Computed values

With r2SCAN on r2SCAN+rVV10 geometries, we obtain for a surface Hf atom (bonded to 5 O and F, and to O of the adsorbate; 3.3 Å below the adsorbate-free surface's top heavy atom) beside reacted HCOOH (split into CHO2 (on Hf) and H (on O)) on non-crystalline HfO$_2$ carrying 6.7 fluorine atoms per nm² of surface (areal coverage of 0.84 per square nanometer) (remark: one small patch, and a learned potential made the glass; the surface is metastable, as it has a lower form; other products may be lower) a Bader charge of Hf (ground state) of 2.69 e and a Bader charge of Hf (with the core hole, counting its charge) of 2.83 e.